Calculated properties

## thermal ALD of Ru on Ru(0001) from Ru(C6H6)(tmm), then NH3, then H2, doses: 10 Pa for 2 s then 100 Pa for 10 s then 100 Pa for 10 s, with 5 s purges, tmm: trimethylenemethane
a mean-field microkinetic model on rev-vdW-DF2 (worse than guessing on published processes) results
remark: this model missed its lab check; the model has no sink for the precursor's carbon, so any that stays limits growth; no growth of Ru, with solid C favoured; that may be false, as this functional puts deposition too far uphill; not yet steady
net Ru GPC at 200 °C: 0.017 atoms/nm²